Simulation summary

CuIn4MnSe8 (space group R3m), neutral In interstitial, 28-atom cell by r2SCAN => electronic DOS in a window of about ±0.4 eV centered on the Fermi energy 0.094 states/eV per atom, near-EF spin polarization -5.38 %, total magnetic moment per cell 9.87 Bohr magnetons, largest local spin magnetic moment μ_spin 4.463 Bohr magnetons